Calculated properties

crystal  case  theory  remark  result
unsupported 8-cation-layer ZrO2 (112) slab cleaved from the tetragonal P42/nmc phase  indexed on a 3.6 × 3.6 × 5.2 Å cell, at -1.5% biaxial strain, bare  r2SCAN+rVV10  not checked against measurements  effective CN in cation plane 1, numbered from the surface inward and averaged over both faces 5.3; effective CN in cation plane 2, numbered from the surface inward and averaged over both faces 6.2; effective CN in cation plane 3, numbered from the surface inward and averaged over both faces 7.1; effective CN in cation plane 4, numbered from the surface inward and averaged over both faces 6.6
unsupported (010) nanosheet comprising 6 cationic layers of orthorhombic Pca21-HfO2  polar axis c, with 1 HF taken up on each face per 26 Å² cell  r2SCAN+rVV10  not checked against measurements  effective CN in cation plane 1, numbered from the surface inward and averaged over both faces 5.9; effective CN in cation plane 2, numbered from the surface inward and averaged over both faces 6.8; effective CN in cation plane 3, numbered from the surface inward and averaged over both faces 6.9
freestanding (010)-oriented antipolar Pbca Hf0.5Zr0.5O2 thin film with a thickness of 2 cation layers  indexed on a 10.0 × 5.2 × 5.1 Å cell, Hf and Zr in alternate planes, bare  r2SCAN+rVV10  not checked against measurements; the film left that phase as it relaxed, and what it became depends on the search  effective coordination number in cation layer 1, counted from the surface with the higher vacuum level 5.2; effective coordination number in cation layer 2, counted from the surface with the higher vacuum level 5.3
unsupported 4-cation-layer slab model of the rutile (P42/mnm) TiO2 (110) surface  2×1 cell, with 2 NH3 taken up on each face per 38 Å² cell  r2SCAN+rVV10  not checked against measurements  effective CN in cation plane 1, numbered from the surface inward and averaged over both faces 5.4; effective CN in cation plane 2, numbered from the surface inward and averaged over both faces 5.7